Calculations on the (110) surface of WRh8 (I4/mmm) (11.4 Å film) with r2SCAN+D3(BJ) yield a N(E) within ~0.2 eV of E<sub>F</sub> of 1.131 states/eV per atom.